Simulation summary

| Formula | Symmetry | System | Theory | Density of states N(E) averaged over approximately E_F ± 0.4 eV [states/eV per atom] |
|---|---|---|---|---|
| PdSi2P3 | Imm2 | - | HSE | 0.093 |
| SrZn3 | Pmmn | Mg substituting for Zn (site 1 of 2), 16.7% Mg | r2SCAN+SOC | 0.479 |
| fcc zirconium | - | - | DFT-LDA | 1.522 |
| Ni3PtCa2 | R-3m | - | MS2 | 0.787 |
| AgPt9Mg2 | P4/mmm | point defect Au_Mg, 1 out of 8 | rev-vdW-DF2 | 0.784 |
| Zr4RhGa | I422 | neutral Rh-on-Zr antisite, 24-atom cell | HSE | 0.781 |
| SnPt3SSe7 | P3m1 | - | rVV10 | 0.234 |
| Pd2ScY | Fm-3m | neutral point defect v_Sc, 32-atom simulation cell | OFR2 | 0.617 |
| Ta5As2P3 | P-6m2 | point defect Sb_P (site 2 of 2), 1 out of 9 | rVV10 | 0.188 |
| MoW2NbS8 | Pmm2 | neutral point defect S_W (site 1 of 2), 24-atom simulation cell | rev-vdW-DF2 | 0.412 |
| Au6Pd5 | C2/m | point defect Pt_Pd (next to 6 Au and 6 Pd), 1 out of 15 | optPBE-vdW | 0.782 |
| Al2Ni4TiSc | Amm2 | - | GGA-PBEsol | 0.734 |